Simulation summary

Calculations on interstitial Rh in monoclinic HfO2 (space group P21/c) (net spin 0 μB at charge +1 and 1 μB at charge 0) with r²SCAN (remark: one charge is never the lowest (negative U); such values missed their lab check) yield a relaxation energy (charge +1, from the geometry of charge 0) of 1.58 eV, a Huang Rhys factor (charge +1, from the geometry of charge 0) of 66, an effective phonon energy (charge +1, along the +1/0 configuration coordinate) of 21 meV and an effective phonon energy (charge 0, along the +1/0 configuration coordinate) of 20 meV.
Calculations on the complex formed by the O vacancy and a H interstitial in beta-Ga₂O₃ (space group No. 12) (O site with Ga coordination number 3 and average bond distance 1.91 Å, supercell moment 0 μB for charge +3, 1 μB for charge +2, metastable atomic arrangement for charge +3) with DD-r2SCAN (remark: it has rearranged away from the named sites; one charge is never the lowest (negative U); the pair isn't bound at some charges; such values missed their lab check) yield a relaxation energy (charge +3, from the geometry of charge +2) of 1.96 eV.
With HISS, we obtain for Os on the Si site in low quartz (SiO₂) (net magnetization 3 μB (q = -1), 2 μB (q = -2), metastable geometry for q = -1) (remark: such values missed their lab check) a relaxation energy (charge -1, from the geometry of charge -2) of 1.43 eV, a Huang Rhys factor (charge -1, from the geometry of charge -2) of 59, an effective phonon energy (charge -1, along the -1/-2 configuration coordinate) of 19 meV, a relaxation energy (charge -2, from the geometry of charge -1) of 1.34 eV, a Huang Rhys factor (charge -2, from the geometry of charge -1) of 38 and an effective phonon energy (charge -2, along the -1/-2 configuration coordinate) of 29 meV.
Calculations on C on N's site in beta-Si3N4 (space group P63/m) (on the N site with 3 Si neighbours at a mean 1.74 Å, net spin 1 μB at charge 0 and 0 μB at charge -1, in a metastable form at charge 0) with HSE06 (remark: such values missed their lab check) yield a relaxation energy (charge 0, from the geometry of charge -1) of 0.78 eV, a Huang Rhys factor (charge 0, from the geometry of charge -1) of 9.2, an effective phonon energy (charge 0, along the 0/-1 configuration coordinate) of 75 meV, a relaxation energy (charge -1, from the geometry of charge 0) of 0.81 eV, a Huang Rhys factor (charge -1, from the geometry of charge 0) of 9.2 and an effective phonon energy (charge -1, along the 0/-1 configuration coordinate) of 80 meV.